MgLa2O4 in Imma / PET-OMAD-S (machine-learned potential) / atomic volume 16.0 Å³ per atom
L12 TiPd3 in Pm-3m, +1.5% biaxial strain in the (111) plane, other dimensions held / HISS / average band velocity magnitude at EF 3.174 10⁵ m/s / strain-induced change in total energy 9.441 meV/atom / mean in-plane normal stress in the tension-positive convention 6.585 GPa
B2 PdAl in Pm-3m / HSE06 (remark: doubtful: it includes the strain energy of another functional's geometry) / E_f -1.05 eV per atom [observed: PdAl (phase not stated): formation enthalpy = -180 kJ/mol]
Hf3Ga in Pm-3n / PBEsol / VRH Poisson's ratio 0.265 / polycrystalline longitudinal sound velocity 4.033 km s⁻¹ / transverse sound velocity vt of the polycrystalline aggregate 2.282 km s⁻¹ / θD^el 280.9 K
MgY2Rh in P4/mmm / HSE06 (remark: without LO-TO splitting) / top zone-centre optical mode 220 1/cm
Li2LaAlO4 in I-42m / LDA / E_f -3.12 eV per atom
CoMo3 in Immm, +0.5% uniaxial strain along [001] / HISS / atomic volume 14.6 Å³ per atom
Rb2LiBi in Cmcm / r²SCAN / E_f -0.55 eV per atom
YInV2O8 in I-4 / SevenNet-0 (machine-learned potential) (remark: without LO-TO splitting) / top zone-centre optical mode 774 1/cm
Sc2RhPd in P4/mmm / r²SCAN / lattice parameter along the a axis 3.217 Å / lattice constant c 6.647 Å / density 7.222 g/cc / mean NN distance 2.806 Å
ordered MgSiP0.5As1.5 in C2 / HSE06 / E_f -0.43 eV per atom
1T-SnSe2, +1.5% shear strain between [11-20] and [1-100] / HSE06+D3 / mean NN distance 2.688 Å / shortest Sn–X distance (X in the first shell) 2.688 Å / largest Sn–ligand distance in the first coordination shell 2.710 Å
Ba2CaPbS4 in P2/m / PBEsol / E_f -1.75 eV per atom
ordered Sc0.375In0.375Ga0.25N in P2/m / rev-vdW-DF2 (remark: doubtful: it includes the strain energy of another functional's geometry) / E_f -0.71 eV per atom
ordered Ti0.75Zr0.25Ru in Pmmm / PBEsol / atomic volume 14.8 Å³ per atom
Au2Ni3AgIn2 in C222 / SevenNet-l3i5 (machine-learned potential) / atomic volume 16.2 Å³ per atom
CaInSeS in R3m, on the lattice of CaYSeS / PET-MAD-S 1.6 (machine-learned potential) / lowest zone-center optical phonon frequency (negative if imaginary) 81.95 1/cm
θ-TaN, +1.5% biaxial strain in the (10-10) plane, other dimensions held / r²SCAN / lowest zone-center optical phonon frequency (negative if imaginary) 492.6 1/cm
ordered CuIn0.5Ga0.5Te2 in I-4 / MS0 / atomic volume 28.3 Å³ per atom
PbZrO3 in R-3 / r²SCAN (remark: without LO-TO splitting) / top zone-centre optical mode 654 1/cm
LiMn3S4F2 in P-3m1, +2% uniaxial strain along [11-20] / r2SCAN+rVV10 (remark: without LO-TO splitting) / top zone-centre optical mode 379 1/cm
InZn5 in P4/mmm / BEEF-vdW / atomic volume 18.0 Å³ per atom
MoRh3Al2 in P4/mmm / PET-OMat-S (machine-learned potential) / atomic volume 13.9 Å³ per atom
ZrPtPdZn in Imm2, on the lattice of ZrPtNiZn / HSEsol (remark: without LO-TO splitting) / top zone-centre optical mode 223 1/cm
Nb3HfCN3 in I4mm / MACE-MPA-0 (machine-learned potential) / lowest zone-center optical phonon frequency (negative if imaginary) 82.84 1/cm
Li3ScAs2 in P-3m1 / HSE06 / bulk modulus B0 62 GPa
KLiZnO2 in P3m1 / PBEsol+D3 / hole eff. mass (directional harmonic avg.) 1.161 m₀
ScAl4N5 in I-4m2, -2.25% uniaxial strain along [100] / PBEsol / lowest zone-center optical phonon frequency (negative if imaginary) 128.1 1/cm / average κL at 300 K 90.81 W m-1 K-1 / lattice thermal conductivity perpendicular to the c axis at 300 K 117.8 W m-1 K-1 / direction-averaged lattice contribution to the thermal conductivity at 300 K with every element isotopically pure 90.88 W m-1 K-1
ScAl2Si in Cmcm / PET-MAD-S 1.6 (machine-learned potential) / polycrystalline shear modulus in the Voigt-Reuss-Hill approximation 35.64 GPa / Young's modulus (Voigt–Reuss–Hill average) 94.45 GPa / VRH Poisson's ratio 0.325 / polycrystalline longitudinal sound velocity 6.665 km s⁻¹ / transverse sound velocity vt of the polycrystalline aggregate 3.394 km s⁻¹ / θD^el 440.0 K
In2SnPb in I-4m2 / HSE06 / atomic volume 28.0 Å³ per atom
Y2Sc3N5 in R3m / optPBE-vdW (remark: doubtful) / hole eff. mass (directional harmonic avg.) 1.821 m₀
CsAgCl2 in P4/nmm / DSH+SOC / calculated bandgap 5.69 eV [observed: CsAgCl2 (Cmcm): optical gap = 4.38 eV (powder, indirect, microcrystals grown with NaCl additive (Na/Ag = 0.5), Tauc plot)]